| Formula | Case | Functional | Remark | Result |
|---|---|---|---|---|
| dried a-SiO₂ with strained, exposed Si sites and 1.4 free OH/nm² | reaction [C6H6N]* + Ru(tmm)(CO)3 → [C6H6N]Ru(tmm)(CO)2* + CO (Ru(tmm)(CO)3 = tricarbonyl(trimethylenemethane)ruthenium) at a full inhibitor layer of aniline (bound by aniline → C6H6N* + H*; 1.4 per nm²), 1.45 nm² supercell, gas pressure 10 Pa | transition-state theory on rev-vdW-DF2//r2SCAN+rVV10 | not checked against measurements; an unconfirmed saddle; one patch of a glass that a learned potential made; the slab has a lower form; with estimated vibrations | base-10 logarithm of the unimolecular rate constant from the adsorbed state in s⁻¹ at 250 °C -5.2 |
| amorphous HfO₂ film surface with an areal OH density of 6.7/nm² | reaction Ru(tmm)(CO)3 → Ru(tmm)(CO)2* + CO (Ru(tmm)(CO)3 = tricarbonyl(trimethylenemethane)ruthenium) at a full inhibitor layer of butylphosphonic acid (bound by BuPO3H2 + OH* → PC4H10O3* + H2O; 3.3 per nm²), 1.19 nm² supercell, gas pressure 10 Pa | transition-state theory on ωB97M-V//r2SCAN+rVV10 | not checked against measurements; a higher saddle may lie on the way; an unconfirmed saddle; an upper limit; one patch of a glass that a learned potential made; with estimated vibrations | base-10 logarithm of the unimolecular rate constant from the adsorbed state in s⁻¹ at 250 °C -16.0 |
| amorphous Al₂O₃ film surface with an areal OH density of 7.2/nm² | reaction MoCl5 → MoCl4* + Cl* at a full inhibitor layer of bis(dimethylamino)dimethylsilane (bound by SiMe2(NMe2)2 + H* → SiC4H12N* + C2H7N; 1.8 per nm²), less one molecule per cell,, 1.11 nm² supercell, gas pressure 10 Pa | transition-state theory on optB88-vdW//r2SCAN+rVV10 | not checked against measurements; one patch of a glass that a learned potential made; the slab has a lower form; with estimated vibrations | base-10 logarithm of the unimolecular rate constant from the adsorbed state in s⁻¹ at 400 °C 4.7 |
| a-Si₃N₄ surface bearing 4.3 NH₂ groups and 4.3 NH groups per nm² | reaction [CHO2]* + MoO2Cl2 → Cl* + [CHO2]MoO2Cl at a full inhibitor layer of HCOOH (bound by HCOOH + NH2* → CHO2* + NH3; 4.3 per nm²), less one molecule per cell,, 1.16 nm² supercell, gas pressure 10 Pa | transition-state theory on rev-vdW-DF2//r2SCAN+rVV10 | not checked against measurements; an unconfirmed saddle; its edge-sharing tetrahedra may be unusually reactive; one patch of a glass that a learned potential made; the slab has a lower form; with estimated vibrations | base-10 logarithm of the unimolecular rate constant from the adsorbed state in s⁻¹ at 400 °C 0.9 |
| W(110) (clean surface) | reaction [C4H10N]* + Hf(NMe2)4 → NMe2* + [C4H10N]Hf(NMe2)3 (Hf(NMe2)4 = tetrakis(dimethylamido)hafnium) at a full inhibitor layer of butylamine (bound by BuNH2 → C4H10N* + ½ H2; 6.1 per nm²), 1.48 nm² supercell, gas pressure 10 Pa | transition-state theory on rev-vdW-DF2//r2SCAN+rVV10 | not checked against measurements; an inhibitor lifts off the surface, over an unknown barrier; from a constrained structure, not a true saddle; with estimated vibrations | base-10 logarithm of the unimolecular rate constant from the adsorbed state in s⁻¹ at 250 °C -68.1 |
| amorphous Ta₂O₅ film surface with an areal OH density of 4.7/nm² | reaction [C5H13O2Si]* + Ru(tmm)(CO)3 → [C5H13O2Si]Ru(tmm)(CO)2* + CO (Ru(tmm)(CO)3 = tricarbonyl(trimethylenemethane)ruthenium) at a full inhibitor layer of trimethoxy(propyl)silane (bound by Si(nPr)(OMe)3 + H* → SiC5H13O2* + CH4O; 1.6 per nm²), less one molecule per cell,, 1.27 nm² supercell, gas pressure 10 Pa | transition-state theory on rev-vdW-DF2//r2SCAN+rVV10 | not checked against measurements; an unconfirmed saddle; one patch of a glass that a learned potential made; the slab has a lower form; with estimated vibrations | base-10 logarithm of the unimolecular rate constant from the adsorbed state in s⁻¹ at 250 °C -5.6 |
| amorphous TiO₂ film surface with an areal OH density of 4.1/nm² | reaction Ru(tmm)(CO)3 → Ru(tmm)(CO)2* + CO (Ru(tmm)(CO)3 = tricarbonyl(trimethylenemethane)ruthenium) at a full inhibitor layer of acetic acid (bound by AcOH + OH* → C2H3O2* + H2O; 4.1 per nm²), less one molecule per cell,, 1.46 nm² supercell, gas pressure 10 Pa | transition-state theory on rev-vdW-DF2//r2SCAN+rVV10 | not checked against measurements; from a constrained structure, not a true saddle; one patch of a glass that a learned potential made; with estimated vibrations | base-10 logarithm of the unimolecular rate constant from the adsorbed state in s⁻¹ at 250 °C -3.3 |
| bare Ru(0001) | reaction Hf(OtBu)4 → Hf(OtBu)3* + OtBu* (Hf(OtBu)4 = tetrakis(tert-butoxo)hafnium) at a full inhibitor layer of ethanol (bound by EtOH → C2H5O* + ½ H2; 5.7 per nm²), 1.57 nm² cell, gas at 10 Pa | transition-state theory on optB88-vdW//r2SCAN+rVV10 | not checked against measurements; from a constrained structure, not a true saddle; the inhibitors move aside, over an unknown barrier; with estimated vibrations | base-10 logarithm of the unimolecular rate constant from the adsorbed state in s⁻¹ at 250 °C -24.2 |
| AlN(0001), with NH2 on three in four of the top Al atoms and NH3 on the rest, carrying the product of Ru(tmm)(CO)3 → Ru(tmm)(CO)2* + CO | reaction Ru(tmm)(CO)2* + H2 → Ru(tmm)(CO)(H2)* + CO, 1.00 nm² supercell, gas pressure 10 Pa | transition-state theory on optB88-vdW//r2SCAN+rVV10 | not checked against measurements; the adsorbed and transition states count from slightly different forms of the surface; the polar slab has an unscreened field; the precursor's own reaction is doubtful; the reference surface relaxed to a lower form; with estimated vibrations | base-10 logarithm of the unimolecular rate constant from the adsorbed state in s⁻¹ at 250 °C -9.1 |
| clean TiN(100) | reaction RuCp2 → C10H9Ru* + H* (by C-H scission, with the H going to the surface's N; RuCp2 = bis(cyclopentadienyl)ruthenium) at a full inhibitor layer of butanal (bound by butanal → C4H7O* + ½ H2; 5.6 per nm²), less one molecule per cell,, 1.78 nm² supercell, gas pressure 10 Pa | transition-state theory on rev-vdW-DF2//r2SCAN+rVV10 | not checked against measurements; a spectator ligand has slipped on or left its metal; an unconfirmed saddle; with estimated vibrations | base-10 logarithm of the unimolecular rate constant from the adsorbed state in s⁻¹ at 250 °C -18.3 |